Calculated properties

## the reaction CHNH2* → NH2* + CH* on Al/Sc-terminated Al3Sc(111)
harmonic transition-state theory on rev-vdW-DF2 results
remark: this method missed its lab check on barriers
log10(k$_f$/s⁻¹) at 200 °C: 3.0
log10(k$_f$/s⁻¹) at 300 °C: 5.0
log10(k$_f$/s⁻¹) at 400 °C: 6.3
common logarithm of the rate constant of the back reaction in s⁻¹ per site, at 300 °C and unit coverages: 0.4

## conversion of adsorbed Ta(CH$_3$)$_3$Cl$_2$ and adsorbed Al(CH$_3$)$_2$ into adsorbed Ta(CH$_3$)$_3$Cl and adsorbed Al(CH$_3$)$_2$Cl on Al-terminated Al$_3$Ta(110)
harmonic transition-state theory on RPBE//rev-vdW-DF2 results
remark: an adsorbed state has a lower form, perhaps behind a barrier; only an estimate, as no saddle converged
base-10 logarithm of the per-site forward rate constant in s⁻¹ at 200 °C and unit coverages: 6.9
base-10 logarithm of the per-site forward rate constant in s⁻¹ at 300 °C and unit coverages: 7.8
base-10 logarithm of the per-site forward rate constant in s⁻¹ at 400 °C and unit coverages: 8.5

## elementary step *RhO(Me-amd) → *RhO + *Me-amd on Rh(111), Me-amd: N,N'-dimethylacetamidinate
harmonic transition-state theory on rev-vdW-DF2 results
remark: this method missed its lab check on barriers
log10(k$_f$/s⁻¹) at 200 °C: 6.6
log10(k$_f$/s⁻¹) at 300 °C: 7.9
log10(k$_f$/s⁻¹) at 400 °C: 8.8
common logarithm of the rate constant of the back reaction in s⁻¹ per site, at 300 °C and unit coverages: 11.2

## surface step Mo(PF$_3$)(ads) → Mo(ads) + PF$_3$(ads) on tetragonal-phase MoSi$_2$(112) with Si termination
harmonic transition-state theory on rev-vdW-DF2 results
remark: this method missed its lab check on barriers
log10(k$_f$/s⁻¹) at 200 °C: -0.5
log10(k$_f$/s⁻¹) at 300 °C: 1.9
log10(k$_f$/s⁻¹) at 400 °C: 3.6
common logarithm of the rate constant of the back reaction in s⁻¹ per site, at 300 °C and unit coverages: 13.1

## loss of one Cl atom from adsorbed RuCl$_2$ to the Ru(0001) surface, leaving RuCl* and Cl*
harmonic transition-state theory on RPBE//rev-vdW-DF2 results
log10(k$_f$/s⁻¹) at 200 °C: 8.6
log10(k$_f$/s⁻¹) at 300 °C: 9.3
log10(k$_f$/s⁻¹) at 400 °C: 9.8
common logarithm of the rate constant of the back reaction in s⁻¹ per site, at 300 °C and unit coverages: 4.8

## surface dissociation step SiCl$_2$F* + * → SiCl$_2$* + F* on Co/Si-terminated CoSi(100)
harmonic transition-state theory on RPBE//rev-vdW-DF2 results
log10(k$_f$/s⁻¹) at 200 °C: 7.6
log10(k$_f$/s⁻¹) at 300 °C: 8.7
log10(k$_f$/s⁻¹) at 400 °C: 9.4
common logarithm of the rate constant of the back reaction in s⁻¹ per site, at 300 °C and unit coverages: 13.1

## N,N'-dimethylacetamidinate transfer from adsorbed Al(N(CH$_3$)$_2$)(Me-amd) to the Al/Ni-terminated NiAl(110) surface leaving adsorbed Al(N(CH$_3$)$_2$), Me-amd: N,N'-dimethylacetamidinate
harmonic transition-state theory on optB88-vdW//rev-vdW-DF2 results
remark: the same calculation in rev-vdW-DF2 missed its lab check on barriers; the saddle has no imaginary mode on a rigid slab; DFT didn't follow the whole path
log10(k$_f$/s⁻¹) at 200 °C: 0.4
log10(k$_f$/s⁻¹) at 300 °C: 2.4
log10(k$_f$/s⁻¹) at 400 °C: 3.7
common logarithm of the rate constant of the back reaction in s⁻¹ per site, at 300 °C and unit coverages: 10.5

## surface dissociation step CH$_3$C* + * → CH$_2$C* + H* on Ni/Si-terminated NiSi(111)
harmonic transition-state theory on r²SCAN+rVV10//rev-vdW-DF2 results
remark: the same calculation in rev-vdW-DF2 missed its lab check on barriers
log10(k$_f$/s⁻¹) at 200 °C: 5.0
log10(k$_f$/s⁻¹) at 300 °C: 6.3
log10(k$_f$/s⁻¹) at 400 °C: 7.2
common logarithm of the rate constant of the back reaction in s⁻¹ per site, at 300 °C and unit coverages: 2.4